1. InAlTe₃ [R-3, #148], Pb-on-Al substitution (Pb(Al)), 1 out of 6: rev-vdW-DF2 DOS near EF (about ±0.4 eV) 0.191 states/eV per atom
2. SnSiO₄ [C222₁, #20]: PBEsol (remark: doubtful) harmonic average of the effective mass of holes over crystal directions 3.795 m0
3. ZrSn2GeSi2N8 [Pm]: PBE computed band gap 1.3 eV
4. SnSi2Ge3 [Imm2]: SCAN (remark: doubtful: it includes the strain energy of another functional's geometry) enthalpy of formation 0.1 eV per atom
5. Nb₂W₂S₃Se₅ [P3m1, #156], neutral Se on the S site (Se(S)) (site 3 of 3), supercell of 36 atoms: rev-vdW-DF2 (remark: doubtful) DOS near EF (about ±0.4 eV) 0.373 states/eV per atom
6. Sr2Pb3 [P4/mbm], (100) surface, 8.4 Å film: r2SCAN+D3(BJ) (remark: doubtful: it includes the strain energy of another functional's geometry) specific surface energy 0.7 J/m2
7. LaCuSb2 [P4/nmm], neutral La vacancy, 32-atom cell, from the pure elements: AM05 (remark: doubtful: it includes the strain energy of another functional's geometry) E_f 4.5 eV
8. LiCuAl₁₀O₁₆ [P2/m, #10]: MACE-MPA-0 (machine-learned potential) bulk modulus B0 205 GPa
9. bcc Fe [Im-3m], (001) surface, 14.2 Å film: PBE DOS near EF (about ±0.2 eV) 1.106 states/eV per atom, spin polarization ratio near the Fermi energy -2.57 %, largest local magnetic moment (spin contribution) 2.943 μB
10. InGaSe₂, sheet: HSE06 (remark: doubtful) CBM depth below vacuum 4.2 eV
11. VWN₂ [Imm2, #44]: MACE-MPA-0 (machine-learned potential) mean atomic volume 9 Å^3/atom
12. Pb4Sn4S4TeSe3 [R3m]: PET-OMat-S (machine-learned potential) mean atomic volume 28 Å^3/atom